crystal	system	theory	remark	lowest segregation energy, referenced to a substitutional site in bulk Mo (negative values favour segregation) [eV]
Pt at the [001] Σ13 (510) symmetric tilt grain boundary in bcc Mo	one solute per 0.76 nm² of boundary area	r2SCAN	this method missed its lab check	-1.01